NiRu(110) surface (space group P4/mmm, #123), 12.8 Å thick film by PW91 -> D(E) averaged from about 0.2 eV below to about 0.2 eV above EF 1.574 states/eV per atom
MoTiS2Se2 (space group P-6m2, #187), Cl dopant on a S site, 1/8 substitution by MACE-MPA-0 (machine-learned potential) (remark: doubtful: it includes the strain energy of another functional's geometry) -> substitution energy -1.15 eV
molybdenum phosphide (MoP) (space group P3m1, #156), neutral Mo on the P site, biaxial ε∥ = +2.4% on (0001), 36 atoms/cell by GGA-PBEsol -> D(E) averaged from about 0.4 eV below to about 0.4 eV above EF 0.454 states/eV per atom
NbLaBa2O6(010) surface (space group C2/m, #12), 6.1 Å thick film by PET-MAD-S 1.6 (machine-learned potential) -> surface energy σ 1.02 J m⁻²